r2SCAN+rVV10 predicts that a sheet of MnTe (on the lattice of CuTe) has a density of states within about 0.2 eV of the Fermi level of 0.750 states/eV per atom, a spin polarisation near the Fermi level of -24.02 % and a largest spin moment on one atom of 2.318 μB. optB88-vdW predicts that cubic Ga₄Sb₃P [P4̄3m, #215] (under biaxial strain of -0.5% in the (001) plane) has a density of states within about 0.2 eV of the Fermi level of 0.019 states/eV per atom.